First-principles data

r2SCAN+rVV10 with HSE06 band edges predicts that the SmRh (100) (Pm-3m)/Bi2MgO6 (100) (P4_2/mnm) interface, coincidence cell 2 (remark: this method failed a lab check: a barrier's change between two metals on one substrate; 4f levels left out) has an electron injection barrier of -1.22 eV and a hole injection barrier of 2.29 eV.

r2SCAN+rVV10 with HSE06 band edges predicts that the Al (110) (Fm-3m)/PbZrO3 (100) (Pbam) interface, coincidence cell 4 (remark: this method failed a lab check: a barrier's change between two metals on one substrate) has an electron injection barrier of 1.37 eV and a hole injection barrier of 2.17 eV.

r2SCAN+rVV10 with HSE06 band edges predicts that the Nb3B4 (001) (Immm)/Ba3SiO5 (001) (I4/mcm) interface (remark: this method failed a lab check: a barrier's change between two metals on one substrate) has an electron injection barrier of 2.40 eV and a hole injection barrier of 2.54 eV.

r2SCAN+rVV10 with HSE06 band edges gives the Nb2CS2/phosphorene monolayer junction (remark: this method failed a lab check: a barrier's change between two contacts, against spectra) an electron injection barrier of 1.30 eV and a hole injection barrier of 0.214 eV.

r2SCAN+rVV10 with HSE06 band edges gives the Nb (110) (Im-3m)/V2O5 (001) (P2_1/m) interface (remark: this method failed a lab check: a barrier's change between two metals on one substrate) an electron injection barrier of 0.233 eV and a hole injection barrier of 2.60 eV.

r2SCAN+rVV10 with HSE06 band edges predicts that the SrPd5 (0001) (P6/mmm)/Sr2ZnN2 (001) (I4/mmm) interface, coincidence cell 2 (remark: this method failed a lab check: a barrier's change between two metals on one substrate) has an electron injection barrier of 0.853 eV and a hole injection barrier of 0.767 eV.

r2SCAN+rVV10 with HSE06 band edges gives the Mo (110) (Im-3m)/CaMg2As2 (10-11) (P-3m1) interface (remark: this method failed a lab check: a barrier's change between two metals on one substrate) an electron injection barrier of 0.474 eV and a hole injection barrier of 1.37 eV.

r2SCAN+rVV10 with HSE06 band edges predicts that the Ag (111) (Fm-3m)/Sr3V2O8 (0001) (R-3m) interface (remark: this method failed a lab check: a barrier's change between two metals on one substrate) has an electron injection barrier of 2.47 eV and a hole injection barrier of 2.76 eV.